Crystal  Space group  Case  Theory  Remark  Result
Mg2SnZnO4  Pm  Bi substituting for Sn, 1 in 4  r2SCAN  -  lattice constant a 5.595 Å; lattice constant b 3.269 Å; lattice constant c 5.909 Å; mean distance from the doped site to its 4 nearest neighbours 2.326 Å; change in volume per atom 0.427 %
NpNi2  C2/m  La_Np, 1 of 12 replaced  PBEsol  -  lattice constant a 8.472 Å; lattice constant b 4.892 Å; lattice constant c 4.937 Å; mean distance from the doped site to its 16 nearest neighbours 2.963 Å; change in volume per atom 1.222 %
Cu2HgGeS2Se2  C2  I_Se, 1 of 8 replaced  r2SCAN  -  lattice constant a 12.21 Å; lattice constant b 5.683 Å; lattice constant c 5.694 Å; mean distance from the doped site to its 4 nearest neighbours 2.815 Å; change in volume per atom 2.815 %
HfTi4C2N3  I4mm  -  r2SCAN  -  lattice constant a 3.070 Å; lattice constant c 21.78 Å
Sc3CoAu2  P4/mmm  Mg_Sc (13-fold site), 1 of 12 replaced  r2SCAN  -  lattice constant a 3.273 Å; lattice constant c 10.08 Å; mean distance from the doped site to its 13 nearest neighbours 2.986 Å; change in volume per atom -0.739 %
Rb3LiAg2BiSb  Pm  -  HSE06  doubtful: the differences between the cells may be largely numerical noise or rounding  lattice constant a 7.035 Å
CsBiN  C2/m  C_N, 1 of 8 replaced  r2SCAN  -  lattice constant a 9.458 Å; lattice constant b 5.435 Å; lattice constant c 9.645 Å; mean distance from the doped site to its nearest neighbour 1.170 Å; change in volume per atom 4.411 %
LuCuO2  R-3m  -  HSE06  -  lattice constant a 3.445 Å; lattice constant c 17.13 Å; density 7.652 g/cm³; mean distance to the nearest neighbour 1.928 Å; shortest distance between two atoms 1.824 Å
Fe12NiCo2Pt  Pmmm  -  PBEsol  -  lattice constant a 5.673 Å; lattice constant b 5.679 Å; lattice constant c 5.679 Å
ordered Ir3In0.5Al0.5  P4/mmm  Pd_Ir (next to 4 In and 8 Ir), 1 of 24 replaced  r2SCAN  -  lattice constant a 3.897 Å; lattice constant c 7.784 Å; mean distance from the doped site to its 12 nearest neighbours 2.804 Å; change in volume per atom 0.126 %
A15 Mo3Si  Pm-3n  Rh substituting for Si, 1 in 8  r2SCAN  -  lattice constant a 4.894 Å; mean distance from the doped site to its 12 nearest neighbours 2.759 Å; change in volume per atom 0.575 %
ordered ZnSn0.5Si0.5As2  I-42m  -  HSE06  -  lattice constant a 5.710 Å; lattice constant c 11.50 Å; density 5.114 g/cm³; mean distance to the nearest neighbour 2.429 Å; shortest distance between two atoms 2.377 Å
ordered GeS0.5Se0.5  Pmc21  -  rev-vdW-DF2  -  lattice constant a 3.786 Å; lattice constant b 4.352 Å; lattice constant c 10.78 Å; density 4.794 g/cm³; mean distance to the nearest neighbour 2.487 Å; mean spacing of the layers 5.388 Å
Pt3TeS5  -  two-dimensional (2D) nanosheet  HSE06  -  lattice constant a 3.588 Å; lattice constant b 18.66 Å; height between the outermost atoms 2.865 Å
AgCuCdSiS4  I-4  Sb_S, 1 of 16 replaced  r2SCAN  -  lattice constant a 5.589 Å; lattice constant c 10.77 Å; mean distance from the doped site to its 4 nearest neighbours 2.623 Å; change in volume per atom 2.252 %
Sb2AsS2  C2/m  Al_As, 1 of 6 replaced  r2SCAN+D3(BJ)  -  lattice constant a 10.99 Å; lattice constant b 3.987 Å; lattice constant c 12.29 Å; mean distance from the doped site to its 3 nearest neighbours 2.514 Å; change in volume per atom -0.634 %